Calculated properties

formula & symmetry & case & theory & remark & result \\
\hline
triclinic Cr₃Ti₄(PO₄)₆ & P1̄ & - & r2SCAN+U and HSE06 & - & largest ωLO among the polar modes 1262 cm⁻¹ \\
orthorhombic BaSrZnP₂ & Cmc2₁ & conduction electrons & HSE06 + spin-orbit coupling & - & Seebeck coefficient S at T = 600 K and doping concentration 1e+18 cm⁻³ -493 μV/K; Seebeck coefficient S at T = 600 K and doping concentration 1e+19 cm⁻³ -298 μV/K; Seebeck coefficient S at T = 600 K and doping concentration 1e+20 cm⁻³ -129 μV/K \\
ytterbium digermanate pyrochlore & - & - & r2SCAN and HSE06 & - & electronic part of the relative permittivity (εel) 3.94; ionic contribution to the dielectric constant 11.0; index of refraction (n) 1.98; optical anisotropy Δn 0.000; sub-bandgap reflectance 0.109; αe 14.0 Å³ per formula unit \\
monoclinic AgInTeSe & Cc & - & r2SCAN + spin-orbit coupling & The undoped crystal's own electrons and holes change the coefficient by 10 μV/K or more up to 10¹⁸ per cm³ at 600 K and up to 10¹⁹ at 900 K, and the second set's often at heavier doping and lower temperature too. Those values, of which some even have their sign reversed, hang on the gap, and on giving electrons and holes the same relaxation time. r2SCAN usually makes a gap too narrow. HSE06 gives these bands a gap of 0.81 eV & intrinsic Seebeck coefficient at room temperature -478 μV/K; intrinsic Seebeck coefficient at 600 K -261 μV/K; intrinsic Seebeck coefficient at 900 K -180 μV/K \\
orthorhombic HfTe₅ (hafnium pentatelluride) & Cmcm & hole carriers & HSE06 + spin-orbit coupling & - & Seebeck coefficient S at T = 900 K and doping concentration 1e+18 cm⁻³ -63 μV/K; Seebeck coefficient S at T = 900 K and doping concentration 1e+19 cm⁻³ -37 μV/K; Seebeck coefficient S at T = 900 K and doping concentration 1e+20 cm⁻³ 113 μV/K \\
orthorhombic ErAu₃ & Pmmn & - & DFT-r2SCAN & - & high-energy cut-off of the phonon spectrum 17 meV \\
tetragonal MnHfSnO₆ & P4₂nm & - & r2SCAN+U & - & average on-site IFC (Mn) 420 N/m; average on-site IFC (Hf) 341 N/m; average on-site IFC (Sn) 398 N/m; average on-site IFC (O) 230 N/m \\
monoclinic LaAs₂P₃ & P2₁/m & - & DFT-HSE06 & - & electronic part of the relative permittivity (εel) 13.0; index of refraction (n) 3.60; optical anisotropy Δn 0.143; sub-bandgap reflectance 0.320; αe 25.7 Å³ per formula unit \\
orthorhombic BaSr₂As₄ & Fdd2 & - & HSE06 + spin-orbit coupling & - & undoped a-axis Seebeck coefficient at 600 K -648 μV/K; undoped a-axis Seebeck coefficient at 900 K -443 μV/K; intrinsic Seebeck coefficient along the b axis at 600 K -572 μV/K; intrinsic Seebeck coefficient along the b axis at 900 K -472 μV/K; Sc (undoped, 600 K) -125 μV/K; Sc (undoped, 900 K) -227 μV/K \\
orthorhombic SrRh₂B₂ & Fddd & - & r2SCAN + spin-orbit coupling & The undoped crystal's own electrons and holes change the coefficient by 10 μV/K or more up to 10²¹ per cm³ at 300 K, up to 10²¹ at 600 K and up to 10²¹ at 900 K, and the second set's often at heavier doping and lower temperature too. Those values hang on the overlap, and on giving electrons and holes the same relaxation time. r2SCAN can close a real gap. HSE06 gives these bands no gap & intrinsic Seebeck coefficient at room temperature with DOS scattering 3 μV/K; intrinsic Seebeck coefficient at 600 K with DOS scattering 8 μV/K; intrinsic Seebeck coefficient at 900 K with DOS scattering 14 μV/K \\
monoclinic BaPt₂S₄ & P2₁/m & for T = 600 K & DFT-r2SCAN & - & median group velocity of heat-carrying phonons along the direction of lowest thermal conductivity 1.3 km s⁻¹; median lifetime of heat-carrying phonons along the direction of lowest thermal conductivity 14 ps \\
palladium cobalt oxide delafossite & - & - & r2SCAN+U & - & compressive thermal stress along a per unit temperature rise in a fixed cell at room temperature 3.7 MPa/K; thermal pressure slope ∂Pth/∂T along b at room temperature 3.7 MPa/K; c-axis thermal pressure coefficient at room temperature 4.1 MPa/K \\
triclinic Fe₁₂O₁₃ & P1 & for T = 600 K & r2SCAN+U & - & phonon thermal conductivity 2.5 W m⁻¹ K⁻¹; lattice thermal conductivity without isotope scattering 2.5 W m⁻¹ K⁻¹; κL at 100 nm grain size 2.3 W m⁻¹ K⁻¹; lattice heat diffusivity 0.67 mm²/s; volumetric heat capacity at constant volume 3.78 MJ/(m³ K); Cv-weighted anharmonic phonon linewidth as % of frequency 8.0 \\
triclinic CuIn₃Se₅ & P1 & - & r2SCAN+rVV10 and r2SCAN & - & wavenumber ν̃ of the most intense IR line 179 cm⁻¹; intensity of the strongest IR band 218 km/mol; IR intensity summed over all modes 1405 km/mol; largest ωLO among the polar modes 241 cm⁻¹ \\
triclinic Ge₇Si₂₅ & P1 & - & HSE06 + spin-orbit coupling & - & intrinsic Seebeck coefficient at 600 K -109 μV/K; intrinsic Seebeck coefficient at 900 K -38 μV/K \\
hexagonal RbSnIO₆ & P6₃22 & for T = 600 K & DFT-r2SCAN & - & wavenumber below which modes carry 50% of the heat in a polycrystal with 100 nm grains 72 cm⁻¹; wavenumber below which modes carry 90% of the heat in a polycrystal with 100 nm grains 241 cm⁻¹ \\